formula  functional  remark  result
Fm-3m Al(111) on R-3m RbTbSe2(0001)  r2SCAN+rVV10  this method failed a lab check: work of separation  work of separation per unit area 0.266 J/m²
I4/mmm In(101) on C2/m CuAl(001), fit 2  r2SCAN+rVV10  -  work of separation per unit area 2.09 J/m²; shortest interatomic distance across the interface 2.58 Å; contact potential difference Φ(In) − Φ(CuAl) -0.493 eV